Calculated properties

With r2SCAN+rVV10, we obtain for KSbTe2 [No. 166] a bulk modulus of 31 GPa.

Calculations on tin(IV) pyrophosphate [No. 176] with hybrid DFT (HSE06) yield a net magnetic moment of 0.0 μB per atom.

Calculations on Sb4TeS5 [No. 31] with r2SCAN+D4 yield a bulk modulus of 21 GPa.

With r2SCAN, Reuss's bound at 300 K, we obtain for AuGaO2 [R-3m] a Reuss bulk modulus at 300 K by r2SCAN of 165.7 GPa.

Calculations on Ga4SnSb3 [I-42m] with DFT (r2SCAN) yield a net magnetic moment of 0.0 μB per atom.

With DFT (r2SCAN), we obtain for TaNbC2 [No. 166] a net magnetic moment of 0.0 μB per atom.

With r2SCAN+DMFT at 600 K, paramagnetic, with an assumed rate for phonons, we obtain for Tl2Ru2O7 pyrochlore (double counting: following, bands: r2scan, kelvin: 600) a resistivity at 600 K by DMFT of 253 μΩ cm and a Seebeck coefficient at 600 K by DMFT of 12 μV/K.

With DFT (r2SCAN), we obtain for MnCo2Ga4 [No. 123] a density of 7.85 g/cm³, an energy above competing phases of 31 meV/atom, a cohesive energy of 3.62 eV/atom and a states at Fermi level of 0.34 per eV per atom.